Q: What does r2SCAN on a learned potential's paths give for vacancy-mediated Ba self-diffusion in Ba4Nb2O9 (P6_3/m) (ion charge: 2, path: the easiest)?
A: The barrier height for migration is 0.97 eV.

Q: What does CCSD(T) embedded in RPA+ give for He_i diffusion in ordered zincblende Si0.5Ge0.5 (q=0) (remark: The region's orbitals weren't clearly set apart from the rest in both structures, so the two regions may not be alike; The program warned of embedding_orbital_count_uncertain)?
A: The barrier to long-range migration in 3D is 0.72 eV.

Task: estimate the r2SCAN result for F_i diffusion in hexagonal boron nitride (q=-1) (remark: this method missed its lab check).
Answer: hopping barrier within the (0 0 1) plane 0.49 eV

Task: estimate the r2SCAN result for Y migration by the vacancy mechanism in Al2O3 (R-3c) (corundum, on Al's site, paired with a vacancy of Al, charge -3).
Answer: E_mig for 3D diffusion 2.45 eV and highest solute-jump saddle-point energy Esp 2.45 eV

Task: estimate the HSE06 result for N_i diffusion in hexagonal lanthana (q=-3).
Answer: barrier to migration along the (0 0 1) plane 1.00 eV

Q: What does HSE06 give for P_i diffusion in fluorite-type calcium fluoride (q=+5) (remark: 7 of the search's elastic bands or relaxations gave no result, which could hide a lower path; In r2SCAN a form with the displaced host atom further from the guest, or the host further rearranged, lies up to 0.1 eV below the lowest compact form; In r2SCAN the search met a form with two or more host atoms on other elements' sites, 2.6 eV under the path's top)?
A: The E_mig for 3D diffusion is 2.91 eV.

Task: estimate the r2SCAN on a learned potential's paths result for Ca_i diffusion in scheelite-type calcium molybdate (I4_1/a) (ion charge: 2, path: the easiest).
Answer: barrier height for migration 0.57 eV

Task: estimate the HSE06 result for Ca_i diffusion in zincblende zinc telluride (q=+2) (remark: this method missed its lab check).
Answer: barrier to long-range migration in 3D 1.39 eV

Q: What does RPA+ on r2SCAN's orbitals give for Mn_i diffusion in bixbyite indium(III) oxide (q=+3, unpaired electrons: 4) (remark: r2SCAN's barrier changed by +0.40 eV from the smaller supercell to the larger, so it may not be converged in the cell's size; this method missed its lab check)?
A: The barrier to long-range migration in 3D is 0.82 eV.

Task: estimate the r2SCAN result for W_i diffusion in monoclinic zirconium dioxide (q=+2) (remark: this method missed its lab check).
Answer: energy barrier to migration along [1 0 1] 3.08 eV

Q: What does HSE06 give for Mo_i diffusion in 3C-silicon carbide (q=0) (remark: this method missed its lab check)?
A: The barrier to long-range migration in 3D is 2.74 eV.

Q: What does r2SCAN give for Ga_i diffusion in rocksalt magnesia (q=+1)?
A: The E_mig for 3D diffusion is 1.34 eV.

Task: estimate the HSE06 result for As migration by the interstitial mechanism in WSe2 (P63/mmc) (bulk 2H, charge 0, unpaired electrons: 1).
Answer: barrier to migration along the (0 0 1) plane 0.96 eV

Q: What does HSE06 give for Si_i diffusion in diamond-cubic germanium (q=0)?
A: The E_mig for 3D diffusion is 0.63 eV.

Q: What does r2SCAN give for H_i diffusion in zincblende aluminum arsenide (q=+1)?
A: The E_mig for 3D diffusion is 0.50 eV.

Q: What does r2SCAN give for B_i diffusion in cuprite copper(I) oxide (q=+1) (remark: The r2SCAN search in the smaller supercell gave a path whose top lies 0.4 eV above this path's highest saddle in that same cell; At the lowest form or the saddle a carrier is only weakly bound, and spreads over much of the supercell; The lowest form's or the saddle's largest moves, in the smaller cell and then in HSE06, add up to over 0.8 Å, so HSE06's value is less sure)?
A: The E_mig for 3D diffusion is 1.25 eV.

Q: What does HSE06 give for Si_i diffusion in bixbyite yttria (q=0)?
A: The E_mig for 3D diffusion is 1.56 eV.

Q: What does r2SCAN give for the Cl–vacancy pair moving on the O sublattice in garnet Y3Al5O12 (q=+3)?
A: The E_mig for 3D diffusion is 2.31 eV and the highest solute-jump saddle-point energy Esp is 1.82 eV.

Task: estimate the HSE06 result for Sn migration by the interstitial mechanism in BAs (zinc-blende, charge 0) (remark: this method missed its lab check).
Answer: barrier to long-range migration in 3D 2.85 eV

Task: estimate the r2SCAN result for the Cu–vacancy pair moving on the Ta sublattice in rocksalt tantalum monocarbide.
Answer: E_mig for 3D diffusion 4.06 eV and highest solute-jump saddle-point energy Esp 0.22 eV

Q: What does r2SCAN give for He_i diffusion in hcp titanium?
A: The E_mig for 3D diffusion is 0.35 eV.

Task: estimate the r2SCAN on a learned potential's paths result for F migration by the vacancy mechanism in orthorhombic YF3 (Pnma) (charge: -1, path: the easiest).
Answer: barrier height for migration 0.17 eV

Q: What does HSE06 give for interstitial vanadium diffusion in α-quartz silicon dioxide (q=+2, unpaired electrons: 3)?
A: The migration energy (Em) parallel to [0 0 1] is 0.41 eV.

Q: What does HSE06 give for the Zn–vacancy pair moving on the Al sublattice in wurtzite aluminum nitride (q=-4) (remark: The guest and the vacancy have formal charges of one sign, so they may repel, and be kept together only by the definition; this method missed its lab check)?
A: The hopping barrier within the (0 0 1) plane is 2.40 eV.